AgFO, (010)-oriented slab, about 10 Å thick (on the ordered crystal's own axes), with Au for the outermost Ag by DFT-HSE06 => theoretical direct band gap 0.797 eV
(100)-oriented AuCs₃Ge₄ surface (Pmmn), 10.7 Å film by DFT-HSE06 => theoretical direct band gap 0.556 eV
(001)-oriented BrCsO₄ surface (I4₁/amd), 11.1 Å film by DFT-PBEsol => theoretical direct band gap 3.479 eV
(010)-oriented ordered Hg₀.₄Zn₀.₆Se₀.₈Te₀.₂ surface (R3m), 6.3 Å film by rev-vdW-DF2 => theoretical direct band gap 1.096 eV
As₂Cs₂In₂S, (110)-oriented slab, about 12 Å thick (on the ordered crystal's own axes), with Rb for the outermost Cs by HSE12 => theoretical direct band gap 2.049 eV
PbS₂Sn, (101̄0)-oriented slab, about 8 Å thick ({211} on the underlying cubic axes) by DFT-HSE06 => theoretical direct band gap 0.787 eV
Se₃TaTl (Pnma) by HSE12 => theoretical direct band gap 1.167 eV
Ga₂O₇Ti₂ (P2₁/c) by GAM => theoretical direct band gap 3.434 eV
CsGaCl3 (P-1), (010) surface, 6.6 Å film by DFT-r2SCAN => theoretical direct band gap 4.469 eV
NaP, (001)-oriented slab, about 10 Å thick, with Cs for the outermost Na by HSEsol => theoretical direct band gap 0.812 eV
(001)-oriented ordered Rb₀.₅Li₀.₅Br surface (P4/nmm), 9.6 Å film by DFT-PBEsol => theoretical direct band gap 4.371 eV
Ag2O3 (Fdd2) by DFT (LDA) => theoretical direct band gap 0.566 eV